DFT results

compound, space group, theory, result
orthorhombic BiAg2Cs4Sb, Amm2, r2SCAN+rVV10, nearest neighbours (Ag–Sb) 2.69 Å; nearest neighbours (Ag–Bi) 2.77 Å; nearest neighbours (Cs–Cs) 3.87 Å; nearest neighbours (Cs–Ag) 3.88 Å
triclinic C14H18BrClN2, P-1, r2SCAN+rVV10 shifted to the HSE06 gap, refractive index at long wavelengths 1.72; electronic permittivity 2.94; refractive index at 589 nm 1.74; birefringence at long wavelengths 0.174; birefringence at 589 nm 0.191; Abbe number 35
tetragonal GaCoCu2, P4/mmm, r²SCAN, reflectance (450 nm) 55 %; reflectance (550 nm) 56 %; reflectance (633 nm) 53 %; reflectance (650 nm) 54 %
monoclinic Ag2RbF7, C2/c, r²SCAN, distance to the next valence band 0.00 eV
CsTi2Cl7, P21/m, r2SCAN+U+rVV10, mean spins with what they induce (Ti) 1 μB
triclinic AuTl2AsBr6, P1, r2SCAN + spin-orbit coupling, valence spin splitting 43 meV; conduction spin splitting 7 meV; conduction spin splitting coefficient α 0.24 eV Å
Na2Co(AsO4)(CO3), P21/m, r2SCAN+U shifted to the HSE06 gap, onset of direct absorption at 1 per μm 4.40 eV; calculated onset above band gap 0.37 eV; onset of direct absorption at 10 per μm 4.69 eV; direct absorption at 589 nm 0.00 per μm; efficiency of an ideal solar cell 0.5 μm thick by direct absorption 0.0 %
monoclinic RhTl2CsF6, P21/c, r²SCAN, "electrons per atom (filled shells, Rh 4d) 7.1; band centre from the valence band top (filled shells, Rh 4d) -1.80 eV; electrons per atom (filled shells, F 2p) 5.6; band centre from the valence band top (filled shells, F 2p) -4.18 eV"
monoclinic Sc2MnSe2S2, Cm, r²SCAN, mean Bader basin volume (Mn) 12.1 Å³; mean Bader basin volume (Sc) 10.4 Å³; mean Bader basin volume (Se) 31.0 Å³; mean Bader basin volume (S) 28.2 Å³
orthorhombic Zr5Ge2Bi2, Cmce, r²SCAN, wavelength (dip in reflectance) 440 nm; reflectance (dip in reflectance) 40 %
Ni2InGa, P4/mmm, r²SCAN, "electrons per atom (filled shells, Ga 4s) 1.1; band centre from the Fermi level (filled shells, Ga 4s) -7.60 eV; electrons per atom (filled shells, Ga 4p) 2.4; band centre from the Fermi level (filled shells, Ga 4p) -4.48 eV"
rhombohedral LaTlTeS, R-3m, HSE06, calculated band gap 1.80 eV
monoclinic NbMnLi3O6, C2, r2SCAN+U shifted to the HSE06 gap, refractive index at long wavelengths 2.12; electronic permittivity 4.51; refractive index at 589 nm 2.20; birefringence at long wavelengths 0.104; birefringence at 589 nm 0.123; Abbe number 20
tetragonal Y5Te4Se, I4/mmm, r2SCAN+rVV10, wavelength (dip in reflectance) 440 nm; reflectance (dip in reflectance) 17 %
tetragonal RuRh3Ba8O16, I4/mmm, r²SCAN, magnetisation 0.13 T; spin polarisation at Fermi level -34 %
rhombohedral KRbBr2, R-3m, HSE06, calculated least direct gap 5.59 eV; calculated band gap with spin-orbit coupling 5.41 eV; calculated least direct gap with spin-orbit coupling 5.41 eV
rhombohedral Au6IrBa12, R-3, r²SCAN, "electrons per atom (filled shells, Ba 5p) 6.0; band centre from the Fermi level (filled shells, Ba 5p) -14.51 eV; electrons per atom (filled shells, Ir 5d) 8.9; band centre from the Fermi level (filled shells, Ir 5d) -2.23 eV; electrons per atom (filled shells, Au 5d) 9.8; band centre from the Fermi level (filled shells, Au 5d) -4.81 eV"
tetragonal Fe2Pr2O3S2, I4/mmm, r²SCAN, hole mass (in the ab plane) 3.8 m_e
orthorhombic Au2Ru3Y8, Cmmm, r²SCAN, "electrons per atom (filled shells, Y 4d) 2.0; band centre from the Fermi level (filled shells, Y 4d) -1.82 eV; electrons per atom (filled shells, Ru 4d) 7.5; band centre from the Fermi level (filled shells, Ru 4d) -1.91 eV; electrons per atom (filled shells, Au 5d) 9.5; band centre from the Fermi level (filled shells, Au 5d) -5.39 eV"
MnNbTe5, Cmcm, r2SCAN+rVV10, largest spin moment within a sphere 3.57 μB; best other order less best altermagnet -5.5 meV per magnetic atom
triclinic Ti8MgO16, P1, r2SCAN+U, elastic constant (C11) 279 GPa; elastic constant (C12) 103 GPa; elastic constant (C13) 126 GPa; elastic constant (C22) 264 GPa; elastic constant (C23) 126 GPa; elastic constant (C33) 253 GPa
monoclinic La4SiTeSe2, P2/m, r2SCAN+rVV10, plasma frequency 3.44 eV; rms Fermi velocity 5.75 ×10⁵ m/s; resistivity times mean free path 24.9 ×10⁻¹⁶ Ω m²; lowest plasma frequency 3.10 eV; highest plasma frequency 3.73 eV; resistivity times mean free path along best axis 21.9 ×10⁻¹⁶ Ω m²
monoclinic InNaK2Cl4, P2/m, r2SCAN+rVV10, mean Bader charge (K) 0.85 e; mean Bader charge (Na) 0.90 e; mean Bader charge (In) 0.76 e; mean Bader charge (Cl) -0.84 e
KCd2Zn2As2P, R-3m, HSE06, calculated least direct gap 0.91 eV; calculated band gap with spin-orbit coupling 0.85 eV